{"compound": "MeCHO adsorbed on W(110), with half a layer of O in threefold hollows (2×1)", "system": "non-dissociative adsorption, θ = 0.88 nm⁻²", "method": "vdW-DF2", "shortest O-W bond length between adsorbate and surface [Å]": 2.11}
{"compound": "CF3COOH adsorbed on bare monoclinic WO3(001)", "system": "coverage 0.92 per nm², intact", "method": "r2SCAN+rVV10", "shortest O-W bond length between adsorbate and surface [Å]": 2.25, "shortest O-H···O hydrogen bond length, from the adsorbate's H to the acceptor [Å]": 1.62, "largest change in C-O bond length on adsorption [Å]": -0.046, "largest change in O-H bond length on adsorption [Å]": 0.038, "largest change in C-F bond length on adsorption [Å]": 0.016}